Crystal	Space group	Theory	Static εr	measured
Mo1 O4 Zn1	P2/c, monoclinic	r2SCANh	19.2	Mo1 O4 Zn1 (P-1): static permittivity = 8.67 (ceramic, microwave frequency)
O7 W2 Y2	I41/a, tetragonal	r2SCAN+U, with HSE06's ε∞	24.4	-
Ge1 Mg2 N4 Si1	Pmn21, orthorhombic	r2SCANh	8.2	-
InAl3N4	Cm	r2SCANh	8.9	-
wurtzite MgS	P63mc	DFT (r2SCAN)	6.3	MgS (rock salt, Fm-3m): static permittivity = 11
Fe2 Li4 O10 Si3	C2/c, monoclinic	r2SCAN+U, with HSE06's ε∞	9.3	-
ZnAs	Pbca	DFT (r2SCAN)	23.0	-
grossular garnet Ca3Al2Si3O12	-	r2SCAN0	8.2	static permittivity = 8.53 (grossular, 298 K)
La1 O1 Se1	Cmce, orthorhombic	HSE06+D3	15.1	-
Bi4 O7	P-1, triclinic	r2SCANh	34.0	-
Ag1 Ga1 Se4 Zn2	I-42m, tetragonal	r2SCANh	9.5	-
Sc2GeO5	C2/c	DFT (r2SCAN)	11.3	-